Computed values

Task: estimate the rev-vdW-DF2 result for SiClI2* -> SiClI* + I* on IrSi(011) with Si termination, in the b < a < c setting (remark: this method missed its lab check).
Answer: activation barrier relative to the adsorbed reactant 0.02 eV

Task: estimate the HSE06 result for a nearest-neighbor O_i–N_i pair in 4H-silicon carbide (4H polytype, charge 0, spin 1/2, about Cs symmetry, nucleus: C with 4 Si at 1.84 to 1.93 Å, 3.14 Å from the atom with the most spin, mean of 2 alike) (remark: this charge is never the stable one).
Answer: ¹³C hyperfine tensor eigenvalue with the smallest absolute value 22.7 MHz, principal ¹³C hyperfine coupling constant of intermediate magnitude 22.8 MHz, A(¹³C) principal value (largest in magnitude) 34.5 MHz and part of the ¹³C hyperfine constant a_iso due to core-electron spin polarization -3.63 MHz